Task: estimate the r2SCAN with HSE06 band edges result for Y_{Ga} in perovskite YGaO3 (in the growth that favours it most).
Answer: defect formation energy E^f for a mid-gap Fermi level 1.54 eV

Task: estimate the r2SCAN with HSE06 band edges result for Tb_{Mo} in rhombohedral MoTeO6 [R-3, no. 148].
Answer: PL FWHM (300 K, electron capture, initial charge -2) 0.43 eV

Task: estimate the r2SCAN meta-GGA result for the (010) face of monoclinic Cd2OS [Cm, no. 8] (top layer Cd2OS, then Cd2OS).
Answer: out-of-plane displacement of outer sulfur atoms (positive away from the slab centre) 0.38 Å and out-of-plane displacement of outer oxygen atoms (positive away from the slab centre) -0.28 Å

Task: estimate the r2SCAN meta-GGA result for the (001) surface of V3CrMn4 [P4/mmm] (ending in Cr over Mn and, on the other side, ending in Mn over V, Mn, V, Mn and V).
Answer: mean surface excess energy per unit area 1.95 J/m^2 and mean surface stress (f_xx + f_yy)/2 (tension positive) 0.6 N/m

Q: What does PBE0 give for N_{O}-F_{O} in tetragonal ZrSiO4 [I4_1/amd, no. 141] (remark: the host may rearrange around F_O–N_O(-2))?
A: The (0/2−) transition level above the valence band is 6.21 eV.

Q: What does r2SCAN+rVV10 with HSE06 band edges give for monoclinic C7H7LiO4 [P2_1/c, no. 14] (remark: only lower bounds)?
A: The n-type doping limit below the CBM is 0.34 eV.

Q: What does r2SCAN meta-GGA give for the (10-10) face of hexagonal Ba3Nb6Si4O26 [P-62m, no. 189] (top layer 2 O, then Ba, from the bulk band edges)?
A: The valence band maximum below the vacuum level is 7.67 eV.

Task: estimate the r2SCAN+rVV10 with HSE06 band edges result for N on O's site in BaBi2O4 [C2/m] (site 4i at 0.08 0 0.17).
Answer: PL FWHM (300 K, electron capture, initial charge 0) 0.49 eV

Task: estimate the HSE06 hybrid DFT result for the (110) face of sulvanite (Cu3VS4) (top layer half a layer of Cu, then S, from the bulk band edges).
Answer: E_vac − E_CBM 3.16 eV

Q: What does HSE06 hybrid DFT give for the (0001) face of hexagonal La2Si3O9 [P6_3/m, no. 176] (top layer La, then 3 O, from the bulk band edges)?
A: The E_vac − E_CBM is -2.52 eV.

Q: What does HSE06 hybrid DFT give for Li_{Mg} in tetragonal Mg2Zn3SeS4 [I-4m2, no. 119] (remark: further charges may be stable)?
A: The (0/−) acceptor level above the valence band is 0.61 eV and the (0/−) acceptor level below the conduction band is 2.92 eV.

Q: What does r2SCAN meta-GGA give for Cl_{O}-Ca_{Ga} in beta-Ga2O3?
A: The E_b (positive means attraction) for Ca_{Ga}^{+} + Cl_{O}^{+} -> (Ca_{Ga}–Cl_{O})^{2+} is 0.47 eV, the E_b (positive means attraction) for Ca_{Ga}^{0} + Cl_{O}^{+} -> (Ca_{Ga}–Cl_{O})^{+} is 0.19 eV and the E_b (positive means attraction) for Ca_{Ga}^{-} + Cl_{O}^{+} -> (Ca_{Ga}–Cl_{O})^{0} is 0.49 eV.